Calculated properties

formula	space group	functional	remark	result
tetragonal CaScSi	I4/mmm	r²SCAN	-	net magnetic moment 0.00 μB/atom
monoclinic La2C2Te	P2_1/c	HSE	-	calculated band gap 0.00 eV
tetragonal SnClF	P4/nmm	r²SCAN	-	formation energy -1.74 eV/atom
Pb7CuI16	C2/m	rev-vdW-DF2	the magnetic order is undecided	largest atomic moment 0.33 μB; magnetisation 0.01 T; lead of parallel spins over the best other order -1 meV per magnetic atom